DFT results

- strontium hexaboride (Pm-3m, #221), La substituting for Sr (La_Sr), 1 out of 8: SCAN calculated occupied-unoccupied gap 0.000 eV
- ScInGa2O6 (P-3m1), (10-10) surface, 5.7 Å film: GGA-PBEsol calculated band gap 2.1 eV
- lithium zinc phosphide, slab cut parallel to the (110) plane, approximately 8 Å thick: HSE06@PBE ionisation energy 4.5 eV
- Ti3Ta3Al2C4 (titanium tantalum aluminum carbide) (P-3m1, #164), Ga substituting for Al (Ga_Al), 16.7% Ga doping: GGA-PBE lattice parameter a 3.097 Å, length of lattice vector c 18.91 Å, average of the 12 shortest interatomic distances from the doping site 2.984 Å, per-atom volume change ΔV/V0 -0.153 %
- Sn3Te2 (P21/m), (010) surface, 4.0 Å film: GGA-PBE electron affinity 4.3 eV
- hafnium titanate (110) surface (I41/amd, #141), 4.8 Å thin film: PET-MAD-S 1.6 (machine-learned potential) surface energy γ 1.2 J/m^2
- rhombohedral indium monoselenide, Cd substituting for In (Cd_In) (site 1 of 2), 1 out of 14: r2SCAN+rVV10 substitution energy E_sub 0.9 eV
- orthorhombic zinc silicon nitride (100) surface, 7.9 Å thin film: AM05 electron affinity 3.3 eV
- Cd2SSe (11-20) surface (R3m, #160), 8.6 Å thin film: DFT-LDA ionisation energy 6.1 eV
- PtNiSiGe (100) surface (P21, #4), 10.8 Å thin film: rev-vdW-DF2 (remark: doubtful: it includes the strain energy of another functional's geometry) surface energy γ 1.8 J/m^2
- CeAl2 (Fd-3m): GGA-PBEsol largest single-site spin moment (m_max) 0.604 μ_B; vs experimental value: ordered moment 0.8 μB (for Ce, approximate amplitude of sinusoidally modulated moment (spin density wave))
- diiron arsenide (001) surface (P4/nmm, #129), 11.6 Å thin film: PET-OMat-S (machine-learned potential) surface energy γ 0.7 J/m^2
- ZrTi3Te4P2, neutral Ti vacancy (V_Ti) (site 2 of 3) in a sheet, supercell of 20 atoms: GGA-PBEsol thickness between the outermost atoms 6.574 Å, average outward breathing displacement of the defect's nearest neighbours 0.061 Å, maximum host-atom displacement 0.407 Å
- B5N2P3 (010) surface (Imm2, #44), 14.8 Å thin film: DFT-LDA (remark: doubtful: it includes the strain energy of another functional's geometry) surface energy γ 2.1 J/m^2
- Ge3Sn (110) surface (C2/m, #12), H-terminated 8.0 Å slab: PET-OMat-S (machine-learned potential) excess energy per unit surface area vs. the bulk and free H2 molecules 0.351 J/m^2
- NaTl-type LiZn (Fd-3m, #227): GGA-PBEsol lattice parameter a 6.062 Å; vs experimental value: a = 6.21 Å (NaTl type)